compound, symmetry, method, cell volume per atom [Å^3/atom]
FeMoF6 (iron molybdenum fluoride), "R-3, No. 148", r2SCAN+rVV10, 12.6